GGA-PBEsol run on GeSiCSn in Cm finished: average volume per atom = 18 Å³/atom